At the r2SCAN+rVV10//rev-vdW-DF2 level, IrF<sub>6</sub>* on CH<sub>3</sub>-precovered Ir(211), 6.4 CH<sub>3</sub> nm⁻² (lateral cell area: 1.09 nm²) (remark: the same calculation in rev-vdW-DF2 missed its lab check on clean surfaces; an adsorbed state may be short-lived; it binds differently on the clean surface) shows a ΔΔE_ads vs. clean surface (positive = weaker binding) of 0.49 eV.
According to optB88-vdW//rev-vdW-DF2, AlCl3 adsorbed on Al-terminated RuAl(100) precovered with 1.9 chd per nm² (1.61 nm² cell, chd: 1,3-cyclohexadiene) (remark: the same calculation in rev-vdW-DF2 missed its lab check on clean surfaces; the clean surface's cell may differ in width) has a ΔΔE_ads vs. clean surface (positive = weaker binding) of -0.19 eV.
At the r2SCAN+rVV10//rev-vdW-DF2 level, Ni(CH2CHCH2)Cp adsorbed on Ni/Si-terminated NiSi(111) precovered with 2.6 N(CH3)2 per nm² (lateral cell area: 1.16 nm²) (remark: the same calculation in rev-vdW-DF2 missed its lab check on clean surfaces; it binds differently on the clean surface) shows a ΔΔE_ads vs. clean surface (positive = weaker binding) of 0.70 eV.
At the optB88-vdW//rev-vdW-DF2 level, Si<sub>2</sub>H<sub>6</sub> adsorbed on Co/Si-terminated CoSi(100) precovered with 1.3 iPr-amd per nm² (1.56 nm² cell, iPr-amd: N,N'-diisopropylacetamidinate) (remark: the same calculation in rev-vdW-DF2 missed its lab check on clean surfaces; it may split as it lands; an adsorbed state may be short-lived; the clean surface's cell may differ in width) shows a ΔΔE_ads vs. clean surface (positive = weaker binding) of -0.04 eV.
According to r2SCAN+rVV10//rev-vdW-DF2, CH<sub>3</sub>* on C<sub>6</sub>H<sub>6</sub>-precovered Mo(321), 1.2 C<sub>6</sub>H<sub>6</sub> nm⁻² (lateral cell area: 1.67 nm²) (remark: the same calculation in rev-vdW-DF2 missed its lab check on clean surfaces; the clean surface's cell may differ in width) has a ΔΔE_ads vs. clean surface (positive = weaker binding) of 0.06 eV.
At the RPBE//rev-vdW-DF2 level, AlH3(N(CH3)3) adsorbed on Al/Sc-terminated Al3Sc(111) precovered with 2.5 acac per nm² (2.03 nm² cell, acac: acetylacetonate) (remark: the same calculation in rev-vdW-DF2 missed its lab check on clean surfaces; it may split as it lands; an adsorbed state may be short-lived; the clean surface's cell may differ in width) shows a ΔΔE_ads vs. clean surface (positive = weaker binding) of 1.27 eV.
According to r2SCAN+rVV10//rev-vdW-DF2, H2O adsorbed on Rh(211) precovered with 1.7 (Cp) per nm² (1.78 nm² cell) (remark: the same calculation in rev-vdW-DF2 missed its lab check on clean surfaces; the search may have missed a lower arrangement of the layer; the slab's lower magnetic state isn't used; the clean surface's cell may differ in width) has a ΔΔE_ads vs. clean surface (positive = weaker binding) of 0.02 eV.
At the optB88-vdW//rev-vdW-DF2 level, SiH<sub>4</sub>/iPr-amd-covered CoSi<sub>2</sub>(111) (Si-terminated, 1.3 iPr-amd/nm²) (1.49 nm² cell, iPr-amd: N,N'-diisopropylacetamidinate) (remark: the same calculation in rev-vdW-DF2 missed its lab check on clean surfaces; the clean surface's cell may differ in width) shows a ΔΔE_ads vs. clean surface (positive = weaker binding) of -0.07 eV.
At the r2SCAN+rVV10//rev-vdW-DF2 level, SiH2I2 adsorbed on Si-terminated NbSi2(10-12) precovered with 7.8 CH3O per nm² (1.53 nm² cell) (remark: the same calculation in rev-vdW-DF2 missed its lab check on clean surfaces; the surface itself rearranges; it may split as it lands; an adsorbate has partly split; an adsorbed state may be short-lived; it binds differently on the clean surface) shows a ΔΔE_ads vs. clean surface (positive = weaker binding) of 1.21 eV.
At the RPBE//rev-vdW-DF2 level, SiHCl3 adsorbed on Si-terminated Mo3Si(110) precovered with 5.9 I per nm² (1.35 nm² cell) (remark: the same calculation in rev-vdW-DF2 missed its lab check on clean surfaces; it binds differently on the clean surface) shows a ΔΔE_ads vs. clean surface (positive = weaker binding) of -0.05 eV.
At the optB88-vdW//rev-vdW-DF2 level, H<sub>2</sub>O adsorbate on Ru(0001) predosed with 1.3 dmpd per square nanometre (1.59 nm² cell, dmpd: 2,4-dimethylpentadienyl) (remark: the same calculation in rev-vdW-DF2 missed its lab check on clean surfaces; the clean surface's cell may differ in width) shows a ΔΔE_ads vs. clean surface (positive = weaker binding) of 0.08 eV.
According to RPBE//rev-vdW-DF2, AlH3(N(CH3)3) adsorbed on Al/Co-terminated CoAl(110) precovered with 6.6 Cl per nm² (0.91 nm² cell) (remark: the same calculation in rev-vdW-DF2 missed its lab check on clean surfaces; the layer rearranges into a higher form than its reference, and a lower one may exist; it may split as it lands) has a ΔΔE_ads vs. clean surface (positive = weaker binding) of 0.94 eV.
According to optB88-vdW//rev-vdW-DF2, TaBr<sub>5</sub> on Si-terminated TaSi<sub>2</sub>(10-12) with 6.5 Br atoms per nm² preadsorbed (lateral cell area: 1.53 nm²) (remark: the same calculation in rev-vdW-DF2 missed its lab check on clean surfaces; an adsorbed state may be short-lived; the clean surface was searched harder than the layer; it binds differently on the clean surface) has a ΔΔE_ads vs. clean surface (positive = weaker binding) of 1.31 eV.
According to r2SCAN+rVV10//rev-vdW-DF2, AlH3(N(CH3)3) adsorbed on Al/Ir-terminated IrAl(110) precovered with 3.9 Al per nm² (lateral cell area: 1.02 nm²) (remark: the same calculation in rev-vdW-DF2 missed its lab check on clean surfaces; the surface itself rearranges; it may split as it lands) has a ΔΔE_ads vs. clean surface (positive = weaker binding) of 1.92 eV.
According to RPBE//rev-vdW-DF2, SiH2Cl adsorbed on Si-terminated tetragonal MoSi2(112) precovered with 8.1 Cl per nm² (1.24 nm² cell) (remark: the same calculation in rev-vdW-DF2 missed its lab check on clean surfaces; the surface itself rearranges; the layer rearranges into a higher form than its reference, and a lower one may exist; an adsorbed state may be short-lived; the layer has a lower arrangement that the search missed; may include a further rebuilding of the surface) has a ΔΔE_ads vs. clean surface (positive = weaker binding) of 1.83 eV.
At the RPBE//rev-vdW-DF2 level, Si<sub>2</sub>Cl<sub>6</sub>* on Si-terminated C54-TiSi<sub>2</sub>(111) with 1.7 preadsorbed C<sub>6</sub>H<sub>6</sub>* per nm² (lateral cell area: 1.82 nm²) (remark: the same calculation in rev-vdW-DF2 missed its lab check on clean surfaces; the clean surface's cell may differ in width) shows a ΔΔE_ads vs. clean surface (positive = weaker binding) of 0.08 eV.
At the r2SCAN+rVV10//rev-vdW-DF2 level, Cu(acac)2 adsorbed on Al-terminated θ-CuAl2(001) precovered with 2.7 C2H5 per nm² (1.83 nm² cell, acac: acetylacetonate) (remark: the same calculation in rev-vdW-DF2 missed its lab check on clean surfaces; the surface itself rearranges; it may split as it lands) shows a ΔΔE_ads vs. clean surface (positive = weaker binding) of 0.00 eV.
According to rev-vdW-DF2, SiH3Cl adsorbed on Ru/Si-terminated CsCl-type RuSi(110) precovered with 6.2 CO per nm² (lateral cell area: 0.97 nm²) (remark: this method missed its lab check on clean surfaces; it may split as it lands; an adsorbed state may be short-lived) has a ΔΔE_ads vs. clean surface (positive = weaker binding) of 0.63 eV.
According to r2SCAN+rVV10//rev-vdW-DF2, AlI<sub>3</sub> adsorbed on the mixed aluminum/rhodium-terminated (110) face of RhAl already carrying 15.8 aluminum adatoms per square nanometer (lateral cell area: 1.01 nm²) (remark: the same calculation in rev-vdW-DF2 missed its lab check on clean surfaces; the surface itself rearranges; an adsorbed state may be short-lived; it may split as it lands; the clean surface was searched harder than the layer) has a ΔΔE_ads vs. clean surface (positive = weaker binding) of 1.31 eV.